DFT results

We ran PBE+D3(BJ) on cubic ZrCl in F-43m, cubic (remark: doubtful) and found that its energy of formation is -0.21 eV per atom. In experiments on ZrCl (R-3m), the formation enthalpy is -63 kcal/mol (single crystal, 298.15 K).
When monoclinic IrNiGe2 in P2_1/m, monoclinic is calculated with PET-OMat-S (machine-learned potential), the energy of formation is -0.32 eV per atom.
We ran SevenNet-0 (machine-learned potential) on tetragonal KLaTi2O6 in P4/mmm, tetragonal and found that its energy of formation is -3.09 eV per atom.
We ran AM05 on FeSi-type RuSi in P213 and found that its energy of formation is -0.74 eV per atom. Experimentally, RuSi (phase not stated) has a formation enthalpy of -0.345 eV/atom (298 K).
We ran DFT (PBEsol) on rhombohedral GeSiC2 in R3m, rhombohedral and found that its energy of formation is 0.06 eV per atom.
We ran DFT (PBE) on hexagonal Hf3Al3C5 in P6_3/mmc, hexagonal (remark: doubtful: it includes the strain energy of another functional's geometry) and found that its energy of formation is -0.65 eV per atom.
When SiCO4 in P4/nbm is calculated with DFT-LDA (remark: doubtful: it includes the strain energy of another functional's geometry), the energy of formation is -1.43 eV per atom.
When KTlAl2H8 in Cmmm is calculated with r2SCAN meta-GGA (remark: doubtful: it includes the strain energy of another functional's geometry), the energy of formation is -0.09 eV per atom.
When P2Se5 in Fdd2 is calculated with MACE-MPA-0 (machine-learned potential), the energy of formation is 0.06 eV per atom.
When orthorhombic TlY2CuS4 in Cmcm, orthorhombic is calculated with DFT (PBEsol), the energy of formation is -1.51 eV per atom.
When monoclinic Ti2P3I3 in Pm, monoclinic is calculated with PBE+D3(BJ), the energy of formation is -0.55 eV per atom.
We ran PBE+D3(BJ) on monoclinic HfPtS4 in P2/m, monoclinic and found that its energy of formation is -0.99 eV per atom.